skippenite (Bi2Se2Te) (R-3m) | r2SCAN+D3(BJ) (remark: doubtful: it includes the strain energy of another functional's geometry) | enthalpy of formation -0.3 eV atom⁻¹ [expt.: formation enthalpy -128 kJ/mol]
NiTiO2Br2 (Pmm2), sheet, 1 layer | rev-vdW-DF2 (remark: doubtful) | ionization potential (IP) 6.2 eV
AuAlTe2 (R3m) | revPBE | electronic density of states near the Fermi level (within about 0.4 eV) 0.219 states/eV per atom
MnPV (P4/nmm, tetragonal) | DFT-PBE | average volume per atom 12 Å3/atom
GaInN3Sc (P3m1, trigonal) | DFT (LDA) | average high-frequency dielectric constant 9.441 | long-wavelength refractive index n∞ averaged over polarisation directions 3.073
Ge2SiSn (P3m1, trigonal), vanadium dopant on a tin site, +2% biaxial strain in the (0001) plane, 1/9 doping | DFT (r2SCAN) | electronic density of states near the Fermi level (within about 0.4 eV) 0.136 states/eV per atom | electron spin polarization in an energy window around EF 24.60 % | M_tot per cell 1.605 μ_B | max. atomic spin moment ms 1.592 μ_B
CaNPZr (R3m, rhombohedral) | PET-OMat-S (machine-learned potential) | average volume per atom 17 Å3/atom
C3Si12Sn (I-4m2, tetragonal) | DFT (LDA) | electronic density of states near the Fermi level (within about 0.4 eV) 0.212 states/eV per atom | excess enthalpy over a mechanical mixture of P-4m2 SnSi3 and P-4m2 CSi3 130.9 meV/atom